| crystal | symmetry | system | theory | remark | result |
|---|---|---|---|---|---|
| monoclinic hafnia | - | complex formed by a Sc dopant on a Hf site and a F dopant on an O site, charge +1, spin 1/2, on the O site with 3 Hf at a mean 2.08 Å, about C1 symmetry, nucleus: O with 3 Hf at 2.04 to 2.19 Å, 2.69 Å from the atom with the most spin | HSE06 hybrid DFT | - | ¹⁷O principal hyperfine coupling constant (smallest in magnitude) -0.40 MHz; ¹⁷O HFC principal value A$_{ii}$ (second largest in magnitude) -0.88 MHz; ¹⁷O principal hyperfine coupling constant (largest in magnitude) -34.0 MHz; core contribution to the ¹⁷O Fermi contact term 9.33 MHz |
| amorphous In-Ga oxide (In:Ga = 2:1) | - | In atom (bonded to 5 O; 3.19 Å from the defect) at an O vacancy with one H 4.1 Å away (charge -1; as H on metal; the missing O was bonded to 1 In and 2 Ga; the metals nearest to the vacant site are In at 1.6 Å, In at 1.6 Å, In at 2.9 Å, In at 3.2 Å and Ga at 3.5 Å) | HSE06 on r²SCAN geometries | such values missed their lab check, which had only other elements; a learned potential made the glass; metals trap two of the electrons, and in HSE06 such forms are almost never as stable as charge +1 | ¹¹⁵In quadrupole coupling C_Q (eQV_zz/h) 204 MHz |
| reaction of WCl$_5$F with HF to form WCl$_4$F$_2$ and HCl in the gas phase | - | - | ωB97M-V//ωB97X-D3(BJ) | this method missed its lab check on transition metals' reaction enthalpies | molar reaction enthalpy Δ$_r$H at T = 298 K -40.2 kJ mol⁻¹; Δ$_r$G(100 °C, 1 bar) -39.1 kJ mol⁻¹; Δ$_r$G(200 °C, 1 bar) -38.9 kJ mol⁻¹; Δ$_r$G(300 °C, 1 bar) -38.7 kJ mol⁻¹; Δ$_r$G(400 °C, 1 bar) -38.4 kJ mol⁻¹ |
| SiH$_3$CH$_3$–MoSi$_2$(110) adsorption system (tetragonal substrate, molybdenum/silicon surface termination) | - | - | optB88-vdW//rev-vdW-DF2 | the same calculation in rev-vdW-DF2 missed its lab check on binding energies | ΔG of adsorption at 200 °C and a pressure of 10 Pa, harmonic adsorbate model -0.10 eV; ΔG of adsorption at 300 °C and a pressure of 10 Pa, harmonic adsorbate model 0.14 eV; ΔG of adsorption at 400 °C and a pressure of 10 Pa, harmonic adsorbate model 0.38 eV |
| chlorine-terminated silicon (100) in the 2×1 reconstruction (one Cl at each end of every dimer) | - | one impact of a neutral 25 eV Cl atom, incident along the normal, on a line that passes 1.91 Å from Si 1.2 Å below the top and 0.14 Å from Si 2.5 Å below the top, slab at 0 K, depths below the host's highest atom, negative above it | r²SCAN molecular dynamics | one trajectory, not a mean | kinetic energy of the impinging particle at a simulation time of 0.8 fs 25.28 eV; kinetic energy of the impinging particle at a simulation time of 6.1 fs 25.27 eV; kinetic energy of the impinging particle at a simulation time of 11.5 fs 24.97 eV; kinetic energy of the impinging particle at a simulation time of 16.9 fs 24.56 eV; kinetic energy of the impinging particle at a simulation time of 22.4 fs 24.32 eV; kinetic energy of the impinging particle at a simulation time of 27.9 fs 24.54 eV |
| Ru(0001) with a quarter monolayer of atomic oxygen adsorbed at hcp hollows in a (2×2) arrangement | - | intact adsorbed CF2, coverage 0.99 per nm² | r²SCAN on r²SCAN+rVV10 geometries | at best metastable, as a reacted form is lower | surface work function in the presence of the adsorbate 5.47 eV |
| interstitial H near the interface of HfO2/SiO2 on Si0.5Ge0.5(001) strained to Si | - | 1.3 Å into the amorphous SiO2 from interface 1, the upper (001) face of Si0.5Ge0.5 against SiO2, bonded to 1 Si at charge +1, bonded to 1 Si at charge -1 | HSE06 hybrid DFT | one site in one model; its rebonding leaves an atom further out short of a bond; not converged with the cell's size; this method missed its lab check | disproportionation energy U_eff for 2 D^q → D^(q+1) + D^(q−1), q = 0 -0.28 eV |
| InGaZnO$_4$ (R3m) with [Sb_Zn] = 4.9×10²⁰ cm⁻³ (4% of all Zn sites) | - | crystal with Ga and Zn in separate layers, periodic array of neutral dopants, at the undoped r2SCAN lattice, site symmetry m, no spin-orbit coupling | LAK on r²SCAN geometries | not checked against measurements | theoretical average energy of the Sb s in-gap band measured from the valence-band maximum 1.30 eV; theoretical minimum energy of the Sb s in-gap band above the VBM 1.17 eV; theoretical energy of the top of the Sb s gap level above E$_v$ 1.33 eV; electron filling of the in-gap Sb s impurity band 100 %; Sb-atom weight of the Sb s gap level 30 % |
| interstitial O in amorphous In-Ga oxide (In:Ga = 1:1) | - | at a site where it rests at charge 0 as a peroxide ion, with O bonded to Ga at 1.90 Å, In at 2.18 Å, In at 2.53 Å, and O bonded to In at 2.13 Å, In at 2.43 Å | r2SCAN meta-GGA | a learned potential made the glass; not checked against measurements, and a related check on crystals missed; a single hole may be bound too weakly; one site in one model; a lower form of another sort isn't counted | (0/1−) acceptor level below the conduction band 0.88 eV; (1−/2−) double acceptor level below the conduction band 1.23 eV; (0/1−) acceptor level above the valence band 0.59 eV; (1−/2−) double acceptor level above the valence band 0.25 eV |
| forward step from cyclo[CH$_2$CH$_2$CHCHCH$_2$CHCHCH]* to cyclo[CH$_2$CHCHCH$_2$CHCHCHCH]* + H* on the Al/Cu-terminated (101) surface of θ-CuAl$_2$ | - | - | r²SCAN+rVV10//rev-vdW-DF2 | the same calculation in rev-vdW-DF2 missed its lab check | energy barrier for the surface reaction from the adsorbed initial state 1.14 eV |
| Cu$_2$Al$_3$ | #164 | free-standing (10$\bar{1}$0) nanofilm (thickness 0.78 nm), 7 atomic layers, both faces Al-terminated, 300 K, current along [0001] | r2SCAN meta-GGA | not checked against measurements | conductance per unit width in the ballistic limit 5.09 G₀/nm; ballistic conductance normalised to cross-sectional area 0.505 ×10¹⁵ S/m²; ballistic conductance per area normalized to the bulk value 0.950; fraction of bulk conductivity at the same constant scattering time 0.615 |
| amorphous In-Ga-Zn-O (In:Ga:Zn = 2:1:3) | - | In atom (with a share of the trapped electrons; neighbours O at 2.25, 2.27, 2.31, 2.36 and 2.41 Å; nearest metal Zn at 3.03 Å; 1.91 Å from the defect) at an O vacancy (charge 0; the missing O was bonded to 3 In; nearest metals In at 1.9 Å, In at 2.0 Å, In at 2.6 Å, Ga at 2.7 Å and Ga at 3.2 Å) | HSE06 on r²SCAN geometries | such values missed their lab check, which had only other elements; a learned potential made the glass | ¹¹⁵In quadrupole coupling C_Q (eQV_zz/h) 160 MHz; η$_Q$ 0.54 |